Calculated properties

Calculations on CdBeO2 in I-42d, #122 with r2SCAN yield a modulus of elasticity in shear of 61 GPa and an elastic modulus (E) of 162 GPa.